Zn in place of one Mo atom 3.0 Å below the Mo(100) surface was studied in RPBE on rescaled rev-vdW-DF2 geometries (remark: the same calculation in rev-vdW-DF2 missed its lab check on pure metals), where its ΔE<sub>sub</sub> (Zn from Zn(s), Mo to Mo(s)) equals 0.46 eV and its segregation energy relative to the equivalent site 4.6 Å below the surface (negative if this site is favored) equals -0.42 eV.